Simulation summary

crystal	space group	case	method	remark	result
BiCuBr4	P4122	-	DFT-HSE06	-	computed least direct gap 2.74 eV; computed band gap with spin-orbit coupling 2.18 eV
trigonal Sc17Zr18Re	#149	-	DFT-PBEsol	-	volume 22 Å³ per atom
(111) fluorite-type PtAl2 surface	-	-	the study of adsorption in BEEF-vdW (on RPBE's structures)	-	spread of the adsorption energy of H over BEEF-vdW's ensemble 0.10 eV; spread of the adsorption energy of CO over BEEF-vdW's ensemble 0.29 eV; spread of the adsorption energy of H less that of CO over BEEF-vdW's ensemble 0.22 eV
ThCoC	P42/mmc	-	DFT-r2SCAN	-	formation energy -0.3 eV per atom
hexagonal Ni6ZnGa5	#191	-	DFT-r2SCAN	-	shear modulus 68 GPa; Young's modulus 177 GPa
(130) orthorhombic SrPdIn2 surface	#63	-	DFT-r2SCAN	-	surface energy 0.7 J/m²
monoclinic PbAs2O6	#15	-	DFT-r2SCAN	-	bulk modulus 37 GPa
(11-20) hexagonal AgAu6Sc7O14 surface	#176	-	DFT-r2SCAN	-	ionization energy 5.1 eV
monoclinic TiWO2(PO4)2	#4	-	r2SCANh	-	computed band gap 1.5 eV
Sr3PtHf2O9	Cmcm	-	DFT-r2SCAN	-	volume 13 Å³ per atom
trigonal Zn13AlO14	#143	-	DFT-r2SCAN	-	shear modulus 43 GPa; Young's modulus 117 GPa
(001) tetragonal ScCo2Si2 surface	#139	-	DFT-r2SCAN	on the Sc side of (001), C next to Sc, H to Sc and Si	energy of CH4's fragments side by side in r2SCAN 0.49 eV
(211) cubic Ni4SnSb12 surface	#204	without spin polarization	DFT-r2SCAN	-	surface energy 0.5 J/m²
(112) monoclinic Ir2Ga surface	#10	-	DFT-r2SCAN	-	surface energy 1.8 J/m²
rhombohedral Mo3IrPtB3	#160	-	DFT-r2SCAN	-	volume 13 Å³ per atom
Zn12Sn12As6P17N	P1	-	r2SCANh	-	formation energy -0.3 eV per atom